Formula  Symmetry  Method  Shear modulus [GPa]  Young's modulus [GPa]
triclinic As2 In1 Sn7  P1, No. 1  r2SCAN+rVV10  8  21
CsIn2SbAs  I4mm  r²SCAN  7  19